| Crystal | Symmetry | Case | Theory | Remark | Result |
|---|---|---|---|---|---|
| bare GaAs(110) | - | O atom (in CH3O; bonded to C, and to Ga of the surface) of the adsorbed product of the step MeOH → OMe* + H* (MeOH dissociates at a bond to H), coverage 0.74 per nm² | PBEsol ΔSCF on r²SCAN+rVV10 geometries | its lab check passed, but had no case like this; the product may have lower forms | O 1s binding energy (referenced to the vacuum level of the adsorbate-free surface, calibrated to one measured line) 535.28 eV |
| F/NH-terminated β-Si3N4(0001) (6.0 F/nm², 6.0 NH/nm²) | - | etch step (*N)2(*NH)SiF + CF4(g) → (*N)2SiF2 + *NH(CF3) (CF4 breaking the Si-N back bond (to *NH)), in-plane cell area of 1.50 nm² | r²SCAN+rVV10 | - | outward supercell dipole with surface-bound products minus that of the starting surface -0.28 e Å |
| cubic Y2O3 | Ia-3 | Al substituting for Y paired with Al substituting for Y, S = 1/2 center of charge +1 and roughly C1 symmetry, on one Y site coordinated by 6 O at 2.28 Å on average and another by 6 O at 2.28 Å on average | PBEsol on HSE06 geometries | a lower, rearranged state exists | total spin population on the Al atoms -0.01 electrons; total spin population on the O atoms 1.02 electrons; total spin population on the Y atoms -0.01 electrons |
| amorphous InGaZnO4 surface with 6.9 OH groups per nm² | - | band of the bend of OH bonded to two Zn (the higher in wavenumber of 2 such; one mode per cell) at the reacting site after the step O-H* + SiH3(NiPr2) → O-SiH3* + HNiPr2, simulation cell of 1.2 nm² | DFT-PBEsol | not checked against measurements; one small patch, and a learned potential made the glass; the product may have lower forms | IR intensity per cell with the field normal to the surface 0.0 km/mol |
| Ti5Si3 | P63/mcm | vacancy-mediated Zr diffusion, on the Ti sublattice, in a pair with one Ti vacancy | DFT (r2SCAN) | a structure wasn't relaxed in its final electronic state | Zr magnetic moment at the saddle point 0 μ_B; relaxation volume at the saddle point 8.9 Å3; shortest Zr-Si interatomic distance at the saddle point 2.61 angstrom; shortest Zr-Ti interatomic distance at the saddle point 3.08 angstrom |
| Al3Ru2 | I4/mmm | Be solute, rich limits from the elemental reference phases or the onset of spontaneous vacancy formation, neglecting secondary compound phases | PBEsol on r²SCAN geometries | the same calculation in r2SCAN missed its lab check | Ru-rich equilibrium activation enthalpy of diffusion via V_Ru, with its most stable site as the zero of energy 7.25 eV; equilibrium activation energy Q for diffusion via Al vacancies in the Ru-rich limit, measured from its lowest-energy site 2.98 eV; equilibrium activation energy Q for diffusion via Ru vacancies in the Al-rich limit, measured from its lowest-energy site 3.48 eV; Al-rich equilibrium activation enthalpy of diffusion via V_Al, with its most stable site as the zero of energy 4.79 eV |
| tetragonal (P42/nmc) HfO2 with Sr on 6.25% of the cation sites and W on 6.25% of the cation sites | - | stress-free, one quasi-random Hf28Sr2W2O64 cell | DFT-PBEsol | not checked against measurements; the tetragonal cell is distorted, and is tetragonal only on average | direction-averaged optical permittivity 5.19 |
| interstitial Ru in amorphous TeO2 | - | averaged over the lowest-energy site in each cell | DFT (r2SCAN) | not checked against measurements; a learned potential made the glass | (4+/3+) level relative to the valence band maximum 1.06 eV; (3+/1+) level relative to the valence band maximum 1.24 eV; (1+/0) level relative to the valence band maximum 1.90 eV; (0/1-) level relative to the valence band maximum 2.08 eV |
| a-SiOₓ, x = 1.75, with a single Mg interstitial | - | defect charge 0, ensemble average over cells | r²SCAN+rVV10 on r²SCAN geometries | not checked against measurements; the glass is a bond-switching model; an electronic state is unsure | energy barrier to migrate 10 Å from the most stable site 2.72 eV |
| H/Ge(001)-(2×1), H-covered everywhere but the reaction site | - | reaction H* + Cl* → HCl(g) (recombinative desorption) at neighbouring atoms of two dimers in one row (Ge-H and Sn-Cl), surface supercell of 2.56 nm² | RPBE//r²SCAN+rVV10 | not checked against measurements | reaction energy including product desorption 1.45 eV |
| bare Ge(100), with buckled dimers (p(2×2)) | - | band of the rock of CH3 bonded to C (mixed with the N-C stretch of CH2 bonded to C and N; C-C stretch of CH3 bonded to C; the 2nd highest in wavenumber of 3 such; one mode per cell) at the reacting site after the step Hf(NEtMe)4 → Hf(NEtMe)3* + NEtMe*, 1.3 nm² cell | DFT-PBEsol | not checked against measurements; another conformer than in r2SCAN+rVV10; the product may have lower forms; rough, from few k-points | in-plane IR intensity per cell (x + y) 9.5 km/mol |
| gas-phase dissociative ionization e⁻ + PH(NEt2)2 → PH(NEt2)⁺ + NEt2 + 2 e⁻ | - | - | ωB97M-V//ωB97X-D3(BJ) | not checked against measurements | 0 K thermochemical limit for the reaction 9.26 eV |
| monolayer of MoS2 | - | one impact of a neutral 25 eV F atom, incident along the normal, aimed at a point 0.1 Å from the highest Mo atom, on a line that passes 1.77 Å from S at the top and 1.80 Å from S at the top, slab at 0 K, depths below the host's highest atom, negative above it | r²SCAN molecular dynamics | one trajectory, not a mean | projectile kinetic energy at 0.6 fs 25.47 eV; projectile kinetic energy at 4.5 fs 25.56 eV; projectile kinetic energy at 8.4 fs 25.29 eV; projectile kinetic energy at 12.4 fs 23.30 eV; projectile kinetic energy at 16.6 fs 19.04 eV; projectile kinetic energy at 22.2 fs 1.25 eV |
| pristine Mo(110) slab | - | band of the bend of CH bonded to two C and Mo (the 5th highest in wavenumber of 6 such; one mode per cell) at the reacting site after the step aniline → NHPh* + H* (aniline dissociates at a bond to H), simulation cell of 1.1 nm² | r²SCAN+rVV10 | such values missed their lab check in r2SCAN+rVV10; the product may have lower forms | ν̃_harm 822 cm^-1 |
| wurtzite AlN | - | Hf substituting for Al paired with Ge substituting for Al, net charge -2 e | DFT (r2SCAN) | such values missed their lab check | initial-state N 1s core-level shift ΔEB with respect to the perfect crystal for the atom at 2.1 Å from the defect centre -2.32 eV; initial-state N 1s core-level shift ΔEB with respect to the perfect crystal for the atom at 2.2 Å from the defect centre -0.88 eV; initial-state chemical shift of the N 1s binding energy with respect to the defect-free host, averaged over 2 atoms located 2.7 Å from the center of the defect -1.08 eV; initial-state N 1s core-level shift ΔEB with respect to the perfect crystal for the atom at 3.0 Å from the defect centre -0.88 eV; initial-state N 1s core-level shift ΔEB with respect to the perfect crystal for the atom at 3.1 Å from the defect centre -0.99 eV; initial-state N 1s core-level shift ΔEB with respect to the perfect crystal for the atom at 3.4 Å from the defect centre -1.36 eV |
| a-InGaZnO (In:Ga:Zn = 1:4:1) | - | Ga atom (bonded to 5 O; 3.37 Å from the defect) at an O vacancy holding one H (charge -1; as H on metal; the missing O was bonded to 1 In and 2 Ga; nearest metals In at 1.8 Å, Ga at 1.8 Å, Ga at 2.4 Å, Ga at 3.2 Å and Ga at 3.3 Å) | LAK on r²SCAN geometries | such values missed their lab check; a learned potential made the glass; metals trap two of the electrons, and in HSE06 such forms are almost never as stable as charge +1; the sign means little, as η is near 1 | C_Q (e²qQ/h) of ⁷¹Ga 18.4 MHz |